Q: What does ωB97X-D3(BJ) give for the homogeneous gas reaction Ga(C2H5)3 + H → Ga(C2H4)(C2H5)2 + H2 (abstraction by H)?
A: The C-H distance (reacting bond in the first reactant) is 1.10 Å, the C-H Mayer bond order (reacting bond in the first reactant) is 0.97, the Hirshfeld charge on the Ga in the first reactant is 0.50 e and the Hirshfeld charge on the C at the reaction site in the first reactant is -0.13 e.

Q: What does ωB97X-D3(BJ) give for the gas-phase oxidative addition Ru(C2H5)Cp(CO) + CH4 → RuH(C2H5)(CH3)Cp(CO)?
A: The C-H distance (broken bond, in the product) is 2.08 Å, the C-H Mayer bond order (broken bond, in the product) is 0.07, the Ru-C distance (new bond in the product) is 2.13 Å, the Ru-C Mayer bond order (new bond in the product) is 0.91, the Ru-H distance (new bond in the product) is 1.57 Å and the Ru-H Mayer bond order (new bond in the product) is 0.75.

Q: What does ωB97X-D3(BJ) give for the gas-phase oxidative addition Rh(acac) + CH4 → RhH(acac)(CH3) (acac: acetylacetonate)?
A: The C-H distance (reacting bond in the second reactant) is 1.10 Å, the C-H Mayer bond order (reacting bond in the second reactant) is 1.00 and the Hirshfeld charge on the C in the second reactant is -0.17 e.

Q: What does ωB97X-D3(BJ) give for the pre-reaction adduct for gas-phase formation of SiCl(CH2)(CH3)2 and Si(OH)(OSiH3)3 from SiCl(CH3)3 and Si(O)(OSiH3)3 (doublet; second reactant: a molecular model of a non-bridging oxygen, which is an Si-O radical; surface modeled: silica)?
A: The C-H distance (bond that the reaction breaks) is 1.10 Å, the C-H Mayer bond order (bond that the reaction breaks) is 0.92, the O-H distance (bond that the reaction forms) is 2.63 Å and the O-H Mayer bond order (bond that the reaction forms) is 0.00.

Task: estimate the ωB97X-D3(BJ) result for the reactant complex of the gas-phase abstraction Pt(MeCp)(CH3)3 + H → Pt(cyclo[C(CH2)CHCHCHCH])(CH3)3 + H2 (doublet spin state).
Answer: C-H distance (bond that the reaction breaks) 1.10 Å, C-H Mayer bond order (bond that the reaction breaks) 0.95, H-H distance (bond that the reaction forms) 3.26 Å and H-H Mayer bond order (bond that the reaction forms) 0.00

Task: estimate the ωB97X-D3(BJ) result for the transition state of the gas-phase abstraction Ni(dmap)2 + H → Ni(CH3N(CH3)CHCH(CH3)O)(dmap) + H2 (doublet path; dmap: 1-dimethylamino-2-propoxide) (remark: spin-contaminated).
Answer: C-H distance (breaking bond) 1.37 Å, C-H Mayer bond order (breaking bond) 0.45, H-H distance (forming bond) 0.96 Å and H-H Mayer bond order (forming bond) 0.52

Q: What does ωB97X-D3(BJ) give for the gas-phase abstraction Nb((CH3)3CN)(N(CH3)2)3 + H → Nb((CH3)3CN)(CH3NCH2)(N(CH3)2)2 + H2?
A: The C-H distance (reacting bond in the first reactant) is 1.11 Å, the C-H Mayer bond order (reacting bond in the first reactant) is 0.95, the Hirshfeld charge on the Nb in the first reactant is 0.78 e and the Hirshfeld charge on the C at the reaction site in the first reactant is -0.07 e.

Q: What does ωB97X-D3(BJ) give for the transition state of the gas-phase abstraction Ni(dmap)2 + H → Ni(CH3N(CH3)CH2C(CH3)O)(dmap) + H2 (doublet path; dmap: 1-dimethylamino-2-propoxide)?
A: The C-H distance (breaking bond) is 1.16 Å, the C-H Mayer bond order (breaking bond) is 0.79, the H-H distance (forming bond) is 1.40 Å and the H-H Mayer bond order (forming bond) is 0.12.

Task: estimate the ωB97X-D3(BJ) result for the reactant complex of the gas-phase abstraction Ru(C2H5)Cp(CO)2 + Cl → Ru(C2H4)Cp(CO)2 + HCl (doublet spin state).
Answer: C-H distance (bond that the reaction breaks) 1.10 Å, C-H Mayer bond order (bond that the reaction breaks) 0.96, Cl-H distance (bond that the reaction forms) 2.86 Å and Cl-H Mayer bond order (bond that the reaction forms) 0.00

Q: What does ωB97X-D3(BJ) give for the reactant complex of the gas-phase abstraction Ir(acac)(CO)2 + NH2 → Ir(CH3C(O)CHC(CH2)O)(CO)2 + NH3 (doublet; acac: acetylacetonate)?
A: The C-H distance (bond that the reaction breaks) is 1.10 Å, the C-H Mayer bond order (bond that the reaction breaks) is 0.94, the N-H distance (bond that the reaction forms) is 3.12 Å and the N-H Mayer bond order (bond that the reaction forms) is 0.00.

Task: estimate the ωB97X-D3(BJ) result for gaseous CHF2Cl⁻ (doublet, in loosely held pieces, anion of: chlorodifluoromethane).
Answer: C-H distance 1.107 Å, shortest C-F distance 1.345 Å and C-Cl distance 3.364 Å

Task: estimate the ωB97X-D3(BJ) result for the reactant complex of the gas-phase abstraction Ir(MeCp)(cod) + OH → Ir(cyclo[C(CH2)CHCHCHCH])(cod) + H2O (doublet; cod: 1,5-cyclooctadiene).
Answer: C-H distance (bond that the reaction breaks) 1.10 Å, C-H Mayer bond order (bond that the reaction breaks) 0.93, O-H distance (bond that the reaction forms) 2.37 Å and O-H Mayer bond order (bond that the reaction forms) 0.03

Q: What does ωB97X-D3(BJ) give for the product complex of the gas-phase abstraction Ru(dmpd)2 + OH → Ru(CH3C(CH2)CHC(CH2)CH2)(dmpd) + H2O (doublet; dmpd: 2,4-dimethylpentadienyl)?
A: The C-H distance (bond that the reaction breaks) is 4.17 Å, the C-H Mayer bond order (bond that the reaction breaks) is 0.00, the O-H distance (bond that the reaction forms) is 0.97 Å and the O-H Mayer bond order (bond that the reaction forms) is 0.95.

Q: What does ωB97X-D3(BJ) give for the transition state of the gas-phase abstraction Ru(chd)(CO)3 + NH2 → Ru(cyclo[CH2CHCHCHCHCH])(CO)3 + NH3 (doublet path; chd: 1,3-cyclohexadiene)?
A: The C-H distance (breaking bond) is 1.25 Å, the C-H Mayer bond order (breaking bond) is 0.60, the N-H distance (forming bond) is 1.38 Å and the N-H Mayer bond order (forming bond) is 0.45.

Task: estimate the ωB97X-D3(BJ) result for the reactant complex of the gas-phase abstraction Ru(dmpd)2 + H → Ru(CH3C(CH2)CHC(CH2)CH2)(dmpd) + H2 (doublet; dmpd: 2,4-dimethylpentadienyl).
Answer: C-H distance (bond that the reaction breaks) 1.10 Å, C-H Mayer bond order (bond that the reaction breaks) 0.96, H-H distance (bond that the reaction forms) 2.44 Å and H-H Mayer bond order (bond that the reaction forms) 0.00

Q: What does ωB97X-D3(BJ) give for the reactant complex of the gas-phase abstraction Rh(MeCp)(chd) + H → Rh(cyclo[C(CH2)CHCHCHCH])(chd) + H2 (doublet; chd: 1,3-cyclohexadiene)?
A: The C-H distance (bond that the reaction breaks) is 1.10 Å, the C-H Mayer bond order (bond that the reaction breaks) is 0.96, the H-H distance (bond that the reaction forms) is 3.08 Å and the H-H Mayer bond order (bond that the reaction forms) is 0.00.

Q: What does ωB97X-D3(BJ) give for the transition state of the gas-phase oxidative addition Ir(EtCp) + CH4 → IrH(EtCp)(CH3) (triplet path, step 2 of 2)?
A: The C-H distance (bond that the reaction breaks) is 1.46 Å, the C-H Mayer bond order (bond that the reaction breaks) is 0.39, the Ir-C distance (bond that the reaction forms) is 2.16 Å, the Ir-C Mayer bond order (bond that the reaction forms) is 0.66, the Ir-H distance (bond that the reaction forms) is 1.62 Å and the Ir-H Mayer bond order (bond that the reaction forms) is 0.62.

Q: What does ωB97X-D3(BJ) give for the gas-phase abstraction Ru(C6H6)(chd) + Cl → Ru(cyclo[CH2CHCHCHCHCH])(C6H6) + HCl (chd: 1,3-cyclohexadiene)?
A: The C-H distance (reacting bond in the first reactant) is 1.10 Å, the C-H Mayer bond order (reacting bond in the first reactant) is 0.94, the Hirshfeld charge on the Ru in the first reactant is 0.32 e and the Hirshfeld charge on the C at the reaction site in the first reactant is -0.08 e.

Q: What does ωB97X-D3(BJ) give for the gas-phase reaction between In(CH3)3 and OH yielding In(CH2)(CH3)2 and H2O by abstraction?
A: The C-H distance (reacting bond in the first reactant) is 1.10 Å, the C-H Mayer bond order (reacting bond in the first reactant) is 0.95, the Hirshfeld charge on the In in the first reactant is 0.60 e and the Hirshfeld charge on the C at the reaction site in the first reactant is -0.31 e.

Q: What does ωB97X-D3(BJ) give for the product complex of the gas-phase abstraction Cu(acac)2 + OH → Cu(CH3C(O)CHC(CH2)O)(acac) + H2O (triplet; acac: acetylacetonate)?
A: The C-H distance (bond that the reaction breaks) is 2.89 Å, the C-H Mayer bond order (bond that the reaction breaks) is 0.00, the O-H distance (bond that the reaction forms) is 0.97 Å and the O-H Mayer bond order (bond that the reaction forms) is 1.01.

Q: What does ωB97X-D3(BJ) give for gaseous CHI2 (name: diiodomethyl radical)?
A: The C-H distance is 1.079 Å, the C-I distance (center to ligand) is 2.026 Å, the H-C-I angle is 119 degrees and the I-C-I angle is 122 degrees.

Q: What does ωB97X-D3(BJ) give for the reactant complex of the gas-phase abstraction Ni(dmap)2 + OH → Ni(CH3N(CH3)CHCH(CH3)O)(dmap) + H2O (doublet; dmap: 1-dimethylamino-2-propoxide)?
A: The C-H distance (bond that the reaction breaks) is 1.10 Å, the C-H Mayer bond order (bond that the reaction breaks) is 0.89, the O-H distance (bond that the reaction forms) is 2.47 Å and the O-H Mayer bond order (bond that the reaction forms) is 0.00.

Task: estimate the ωB97X-D3(BJ) result for the homogeneous gas reaction Pt(CH3)2(CO)2 + H → Pt(CH2)(CH3)(CO)2 + H2 (abstraction by H).
Answer: C-H distance (reacting bond in the first reactant) 1.10 Å, C-H Mayer bond order (reacting bond in the first reactant) 0.95, Hirshfeld charge on the Pt in the first reactant 0.27 e and Hirshfeld charge on the C at the reaction site in the first reactant -0.26 e

Q: What does ωB97X-D3(BJ) give for the gas-phase abstraction Mo(N(CH3)2)4 + H → Mo(CH3NCH2)(N(CH3)2)3 + H2?
A: The C-H distance (reacting bond in the first reactant) is 1.10 Å, the C-H Mayer bond order (reacting bond in the first reactant) is 0.95, the Hirshfeld charge on the Mo in the first reactant is 0.64 e and the Hirshfeld charge on the C at the reaction site in the first reactant is -0.08 e.

Task: estimate the ωB97X-D3(BJ) result for gaseous CHFBr⁻ (singlet, anion of: bromofluoromethyl radical).
Answer: C-H distance 1.112 Å, C-F distance 1.420 Å, C-Br distance 2.172 Å, Br-C-F angle 102 degrees, Br-C-H angle 92 degrees and F-C-H angle 101 degrees

Task: estimate the ωB97X-D3(BJ) result for the gas-phase abstraction Ru(PhEt)(chd) + CH3 → Ru(cyclo[C(CHCH3)CHCHCHCHCH])(chd) + CH4 (PhEt: ethylbenzene, chd: 1,3-cyclohexadiene).
Answer: C-H distance (reacting bond in the first reactant) 1.10 Å, C-H Mayer bond order (reacting bond in the first reactant) 0.94, Hirshfeld charge on the Ru in the first reactant 0.32 e and Hirshfeld charge on the C at the reaction site in the first reactant -0.07 e

Q: What does ωB97X-D3(BJ) give for gaseous CH2FBr⁺ (doublet, cation of: bromofluoromethane)?
A: The C-H distance (center to ligand) is 1.098 Å, the C-F distance is 1.309 Å, the C-Br distance is 2.003 Å, the Br-C-F angle is 110 degrees, the Br-C-H angle is 102 degrees and the F-C-H angle is 114 degrees.

Q: What does ωB97X-D3(BJ) give for the transition state of the gas-phase abstraction Ru(acac)2(CO)2 + H → Ru(CH3C(O)CHC(CH2)O)(acac)(CO)2 + H2 (doublet path; acac: acetylacetonate)?
A: The C-H distance (breaking bond) is 1.32 Å, the C-H Mayer bond order (breaking bond) is 0.51, the H-H distance (forming bond) is 0.96 Å and the H-H Mayer bond order (forming bond) is 0.49.

Q: What does PBE0-D3(BJ) give for gaseous cyclo[C(CH2)CHCHCHCH]?
A: The C-H distance is 1.08 Å, the shortest C-C distance is 1.340 Å and the longest C-C distance is 1.47 Å.

Q: What does ωB97X-D3(BJ) give for the transition state of the gas-phase abstraction Ru(PhEt)(chd) + H → Ru(cyclo[CH2CHCHCHCHCH])(PhEt) + H2 (doublet path; PhEt: ethylbenzene, chd: 1,3-cyclohexadiene)?
A: The C-H distance (breaking bond) is 1.29 Å, the C-H Mayer bond order (breaking bond) is 0.55, the H-H distance (forming bond) is 1.00 Å and the H-H Mayer bond order (forming bond) is 0.40.

Task: estimate the ωB97X-D3(BJ) result for the transition state of the gas-phase abstraction Ga(CH3)3 + H → Ga(CH2)(CH3)2 + H2 (doublet path).
Answer: C-H distance (breaking bond) 1.35 Å, C-H Mayer bond order (breaking bond) 0.48, H-H distance (forming bond) 0.95 Å and H-H Mayer bond order (forming bond) 0.48

Q: What does ωB97X-D3(BJ) give for the transition state of the gas-phase abstraction Ru(EtCp)2 + H → Ru(cyclo[C(CH2CH2)CHCHCHCH])(EtCp) + H2 (reaction path with 2S+1 = 2)?
A: The C-H distance (breaking bond) is 1.39 Å, the C-H Mayer bond order (breaking bond) is 0.44, the H-H distance (forming bond) is 0.93 Å and the H-H Mayer bond order (forming bond) is 0.55.